Calculated properties

Crystal & System & Method & Remark & ⟨d(P–host)⟩ for P in atomic layer 2 [Å] & Average P–host bond length, fourth atomic layer, between dimer rows [Å] & Mean host–P bond length for substitutional P in the fourth atomic layer under a dimer row [Å] & d$_{avg}$ of the P–host bonds with P in atomic layer 6 [Å] & Mean length of the P atom's bonds to the host (in the eighth atomic layer) [Å] \\
\hline
H-covered 3C-SiC(001)-2×1 & neutral P atom on C's site, 1.52 nm² cell & r2SCAN+rVV10 & a carrier lies partly on the slab's underside & 2.21 & 2.17 & 2.15 & 2.15 & 2.16 \\